Simulation summary

When a film, in (010) orientation, of RuSnSe (approximately 9 Å thick, indexed in the ordered unit cell, with S on the outermost Se sites) is calculated with MS1, the calculated band gap E_g is 0.00 eV.
We ran DFT-PBEsol on monoclinic KGaSe2 (001) in C2/c (10.7 Å thick) and found that its calculated band gap E_g is 2.46 eV.
When HfPtZn in Cmcm is calculated with DFT-PBEsol, the volume is 16.7 Å³ per atom.
When rhombohedral SrNiCuGa in R3m is calculated with DFT-HSE06, the N(E) within ~0.4 eV of E_F is 0.411 states/eV per atom.
We ran PET-OMat-S (machine-learned potential) on monoclinic SrCa3Au2P2 in Cm and found that its ΔH_f is -0.90 eV per atom.
When a film, in (100) orientation, of EuTiO3Cl (roughly 9 Å in thickness, outermost O sites occupied by S) is calculated with DFT-HSE06, the conduction band minimum below the vacuum level is 5.86 eV.
When rhombohedral Hf2PtNiSi2 (11-20) in R3m (6.3 Å thick) is calculated with DFT (LDA), the vacuum work function is 4.40 eV.
Experimentally, undoped HInO2 (phase not stated) has a band gap of 3.7 eV. We ran optB86b-vdW on a neutral In vacancy in HInO2 in P213 (64-atom cell) (remark: doubtful) and found that its calculated largest eigenvalue gap in the neighborhood of the Fermi level is 1.016 eV.
We ran DFT-HSE06 on monoclinic SrSb2 (110) in P21/m (6.4 Å thick) and found that its calculated direct band gap is 0.505 eV.
When rhombohedral Ga3Al2P3Sb2 (11-20) in R3m (6.1 Å thick) is calculated with HISS+SOC (remark: doubtful: this k-mesh is coarse for a metal), the ionization potential is 5.69 eV.
When a film, in (001) orientation, of Ti2Rh3 (roughly 8 Å in thickness, outermost Rh sites occupied by Ni) is calculated with DFT-PBEsol, the N(E) within ~0.2 eV of E_F is 1.320 states/eV per atom.
When orthorhombic CsO2Cl (100) in Cmcm (16.2 Å thick) is calculated with SOGGA, the conduction band minimum below the vacuum level is 2.22 eV.
We ran DFT-PBEsol on S_Br in monoclinic NaHClBr in Cm (1-in-9 replacement) and found that its total spin magnetic moment of the cell is 1.002 Bohr magnetons and its maximum atom-resolved spin moment is 0.438 Bohr magnetons.
When a neutral Sc interstitial in Sc5CSe4 in I4/m (30-atom cell) is calculated with AM05, the N(E) within ~0.4 eV of E_F is 0.484 states/eV per atom.
When neutral v_Pt (next to 4 In, 6 Pd and 2 Pt) in monoclinic PtPdIn in C2/m (supercell of 36 atoms) is calculated with DFT-r2SCAN, the average outward displacement of the defect's nearest neighbors is -0.035 Å and the max. displacement of host atoms is 0.065 Å.
We ran SevenNet-0 (machine-learned potential) on tetragonal Ir2PdSi2 in P4/mbm and found that its volume is 14.1 Å³ per atom.
When monoclinic K2N2Cl (010) in C2/m (10.5 Å thick) is calculated with DFT-PBEsol, the N(E) within ~0.2 eV of E_F is 0.632 states/eV per atom.
We ran optPBE-vdW on hexagonal Sc2GeN (11-20) in P63/mmc (8.0 Å thick) and found that its vacuum work function is 3.26 eV.
When Mg12AuIn3 in P4/mmm is calculated with r²SCAN+SOC, the N(E) within ~0.4 eV of E_F is 0.399 states/eV per atom.
When trigonal MgZn2O3 (10-10) in P-3m1 (7.8 Å thick) is calculated with DFT-PBEsol, the conduction band minimum below the vacuum level is 5.34 eV.
We ran DFT-PBEsol on tetragonal ordered Cd0.2Hg0.8Te in I-4m2 and found that its volume is 34.7 Å³ per atom.
When Sb_Mg (site 1 of 2) in rhombohedral Mg2PbMnO6 in R3 (1-in-8 replacement) is calculated with PBEsol+DMFT, the max. long-lived d moment (PM state) is 3.254 Bohr magnetons and the max. instantaneous d moment is 3.442 Bohr magnetons.
We ran r²SCAN+rVV10 on C_O in rhombohedral Ca4IrO6 in R-3c (1-in-24 replacement) (remark: doubtful: it includes the strain energy of another functional's geometry) and found that its energy of substitution is 5.65 eV.
We ran DFT (LDA) on tetragonal Li2SnF6 (001) in P42/mnm (18.4 Å thick) (remark: doubtful: it includes the strain energy of another functional's geometry) and found that its surface energy is 0.35 J/m².
We ran SevenNet-0+D3(BJ) (machine-learned potential) on monoclinic Sr2Ag2ZrSe4S in Cm and found that its Voigt–Reuss–Hill shear modulus is 18.92 GPa, its isotropic Young's modulus in the Voigt–Reuss–Hill (VRH) scheme is 50.91 GPa, its maximum zone-centre phonon frequency ω_max of the modelled cell is 257.0 cm-1, its formation energy referenced to the C2/m phases of Sr2Ag2ZrS5 and Sr2Ag2ZrSe5 is -0.911 meV per atom, its Poisson's ratio from the Hill-averaged bulk and shear moduli is 0.345 and its longitudinal wave speed c_L in a polycrystal is 3.744 km/s.
When monoclinic CuInSTe in Cc is calculated with PET-MAD-S 1.6 (machine-learned potential) (remark: without LO-TO splitting), the maximum zone-center phonon frequency (no LO-TO splitting) is 291 cm-1.
When Sb_W (site 1 of 2) in orthorhombic SnW2MoS8 in Pmm2 (1-in-4 replacement) is calculated with HSE06+D3(BJ), the N(E) within ~0.4 eV of E_F is 0.199 states/eV per atom.
When hexagonal Ti4C2PSe in P-6m2 is calculated with PET-OMAD-S (machine-learned potential), the elastic stiffness coefficient c44 is 166.7 GPa, the Poisson's ratio from the Hill-averaged bulk and shear moduli is 0.210, the longitudinal wave speed c_L in a polycrystal is 8.036 km/s, the aggregate shear-wave velocity V_S is 4.868 km/s and the Debye temperature Θ_D from the average sound velocity is 688.1 K.
When trigonal TiMo2 (0001) in P-3m1 (8.3 Å thick) is calculated with HSE03, the calculated band gap E_g is 0.00 eV.
We ran EAM (force field) on monoclinic Fe2Pt2Ni5 in C2/m and found that its incompressibility is 170 GPa.
We ran DFT (LDA) on orthorhombic GaB2As2Sb (100) in Imm2 (3.5 Å thick) (remark: doubtful: it includes the strain energy of another functional's geometry) and found that its surface energy is 0.75 J/m².
When KRb2MoSe4 in I-42m is calculated with TM (remark: doubtful: it includes the strain energy of another functional's geometry), the formation energy referenced to the I-43m phases of K3MoSe4 and Rb3MoSe4 is 0.467 meV per atom.